## Ga4Sb3P (space group P-43m)
optB88-vdW results
density of states within about 0.2 eV of the Fermi level: 0.019 states/eV per atom

## NbTiN2 (space group P4/mmm), under uniaxial strain of +2% in the [100] direction, other dimensions fixed
MACE-MPA-0 (machine-learned potential) results
energy relative to the unstrained cell: 5.203 meV/atom
uniaxial stress, positive in tension: 7.850 GPa